Calculated properties

1. aqueous conversion of [MoO2(C3H5O3)(OH)(H2O)] (distorted octahedral, singlet, ligand bound by 1 alcohol O and 1 carboxyl O, protonated at carboxyl O) to [MoO2(C3H5O3)(OH)] (trigonal bipyramidal, singlet, ligand bound by 1 alcohol O and 1 carboxyl O, protonated at carboxyl O), balanced by liquid water; ligand, in any protonation state: L-lactate: PBE0-D3(BJ)/SMD//B3LYP-D4 with no outer waters (remark: not checked against measurements) standard Gibbs free energy change at 25 °C -6.8 kJ/mol
2. aqueous conversion of [Al(HSO3)(OH)(H2O)4]⁺ (octahedral, singlet, ligand bound by 1 O, protonated at O) to [Al(SO3)(H2O)5]⁺ (octahedral, singlet, ligand bound by 1 O), balanced by liquid water; ligand, in any protonation state: sulfite: ωB97M-V/SMD//B3LYP-D4 with no outer waters (remark: not checked against measurements) standard Gibbs free energy change at 25 °C 0.8 kJ/mol
3. aqueous conversion of [In(C6H5O2)(H2O)5]²⁺ (octahedral, singlet, ligand bound by 1 phenolic O, protonated at phenolic O) to [In(C6H5O2)(H2O)6]²⁺ (pentagonal bipyramidal, singlet, ligand bound by 1 phenolic O, protonated at phenolic O), balanced by liquid water; ligand, in any protonation state: catecholate: ωB97M-V/SMD//B3LYP-D4 with 12 explicit outer waters and a learned potential's vibrations (remark: not checked against measurements; unsure by about 10 kJ/mol) standard Gibbs free energy change at 25 °C 44.0 kJ/mol
4. aqueous conversion of [Al(C6H4O2)2(H2O)2]⁻ (octahedral, singlet, ligand bound by 4 phenolic O) to [Al(C6H4O2)2(H2O)]⁻ (trigonal bipyramidal, singlet, ligand bound by 4 phenolic O), balanced by liquid water; ligand, in any protonation state: catecholate: PBE0-D3(BJ)/SMD//B3LYP-D4 with no outer waters (remark: not checked against measurements) standard Gibbs free energy change at 25 °C -4.5 kJ/mol
5. aqueous conversion of [Al(C6H5O7)(OH)(H2O)2]⁻ (octahedral, singlet, ligand bound by 1 alcohol OH and 2 carboxyl O, protonated at coordinated alcohol O) to [Al(C6H5O7)(OH)(H2O)]⁻ (trigonal bipyramidal, singlet, ligand bound by 1 alcohol O and 2 carboxyl O, protonated at carboxyl O), balanced by liquid water; ligand, in any protonation state: citrate: PBE0-D3(BJ)/SMD//B3LYP-D4 with no outer waters (remark: not checked against measurements) standard Gibbs free energy change at 25 °C 3.0 kJ/mol
6. aqueous conversion of [Co(HPO4)(H2O)5]⁺ (octahedral, singlet, ligand bound by 1 phosphoryl O, protonated at phosphoryl O) to [Co(H2PO4)(OH)(H2O)4]⁺ (octahedral, singlet, ligand bound by 1 phosphoryl O, protonated at phosphoryl O ×2), balanced by liquid water; ligand, in any protonation state: phosphate: PBE0-D3(BJ)/SMD//B3LYP-D4 with no outer waters (remark: not checked against measurements) standard Gibbs free energy change at 25 °C -8.5 kJ/mol
7. aqueous conversion of [Cu(C2H4N4)(OH)] (linear, singlet, ligand bound by 1 ring N, protonated at ring N) to [Cu(C2H3N4)(H2O)] (linear, singlet, ligand bound by 1 ring N), balanced by liquid water; ligand, in any protonation state: 3-amino-1,2,4-triazole: PBE0-D3(BJ)/SMD//B3LYP-D4 with no outer waters (remark: not checked against measurements) standard Gibbs free energy change at 25 °C 15.5 kJ/mol
8. aqueous conversion of [CoF5(H2O)]²⁻ (octahedral, singlet) to [CoF5]²⁻ (trigonal bipyramidal, quintet), stoichiometry completed with H₂O(l): PBE0-D3(BJ)/SMD//B3LYP-D4 with no outer waters (remark: not checked against measurements; a species may have a lower form) standard Gibbs free energy change at 25 °C -65.8 kJ/mol
9. the aqueous conversion of [Fe(C3H4N2)(OH)(H2O)4]²⁺ (octahedral, sextet, ligand bound by 1 ring N, protonated at ring N) to [Fe(C3H4N2)(OH)(H2O)3]²⁺ (trigonal bipyramidal, sextet, ligand bound by 1 ring N, protonated at ring N), balanced by liquid water; ligand, in any protonation state: imidazole: LC-ωPBE-D3(BJ)/SMD//B3LYP-D4 with no outer waters (remark: not checked against measurements) standard Gibbs free energy change at 25 °C 17.9 kJ/mol
10. aqueous conversion of [WO2(C2H4NO2)(OH)(H2O)] (distorted octahedral, singlet, ligand bound by 1 O on N and 1 carbonyl O, protonated at amide N) to [WO2(C2H4NO2)(OH)] (trigonal bipyramidal, singlet, ligand bound by 1 O on N and 1 carbonyl O, protonated at amide N), balanced by liquid water; ligand, in any protonation state: acetohydroxamate: LC-ωPBE-D3(BJ)/SMD//B3LYP-D4 with no outer waters (remark: not checked against measurements) standard Gibbs free energy change at 25 °C 5.5 kJ/mol
11. aqueous conversion of [Co(H3SiO4)(OH)(H2O)4] (octahedral, quartet, ligand bound by 1 O, protonated at O ×3) to [Co(H3SiO4)(OH)(H2O)3] (trigonal bipyramidal, quartet, ligand bound by 1 O, protonated at O ×3), balanced by liquid water; ligand, in any protonation state: silicate: LC-ωPBE-D3(BJ)/SMD//B3LYP-D4 with no outer waters (remark: not checked against measurements) standard Gibbs free energy change at 25 °C -2.4 kJ/mol
12. the aqueous conversion of [Pb(OH)(H2O)4]⁺ (roughly square pyramidal, singlet) to [Pb(OH)(H2O)3]⁺ (seesaw, singlet), balanced by liquid water: ωB97M-V/SMD//B3LYP-D4 with no outer waters (remark: not checked against measurements) standard Gibbs free energy change at 25 °C -10.1 kJ/mol
13. aqueous conversion of [MoO(O2)2(OH)]⁻ (roughly pentagonal pyramidal, singlet, ligand bound by 4 O) to [MoO(O2)2(OH)(H2O)]⁻ (pentagonal bipyramidal, singlet, ligand bound by 4 O), balanced by liquid water; ligand, in any protonation state: peroxide: PBE0-D3(BJ)/SMD//B3LYP-D4 with no outer waters (remark: not checked against measurements) standard Gibbs free energy change at 25 °C 12.0 kJ/mol
14. aqueous conversion of [MoO2(C2O4)(H2O)2] (distorted octahedral, singlet, ligand bound by 2 carboxyl O) to [MoO2(C2HO4)(OH)(H2O)] (octahedral, singlet, ligand bound by 2 carboxyl O, protonated at carboxyl O), balanced by liquid water; ligand, in any protonation state: oxalate: PBE0-D3(BJ)/SMD//B3LYP-D4 with no outer waters (remark: not checked against measurements) standard Gibbs free energy change at 25 °C -8.6 kJ/mol
15. aqueous conversion of [Mn(OH)4(H2O)2]⁻ (octahedral, quintet) to [Mn(OH)4]⁻ (square planar, quintet), stoichiometry completed with H₂O(l): ωB97M-V/SMD//B3LYP-D4 with no outer waters (remark: not checked against measurements; a structure keeps a stray imaginary mode) standard Gibbs free energy change at 25 °C -0.9 kJ/mol
16. aqueous conversion of [Ba(HO2)(OH)(H2O)6] (distorted dodecahedral, singlet, ligand bound by 1 O, protonated at O) to [Ba(HO2)(OH)(H2O)5] (capped trigonal prismatic, singlet, ligand bound by 1 O, protonated at O), balanced by liquid water; ligand, in any protonation state: peroxide: LC-ωPBE-D3(BJ)/SMD//B3LYP-D4 with no outer waters (remark: not checked against measurements) standard Gibbs free energy change at 25 °C 4.7 kJ/mol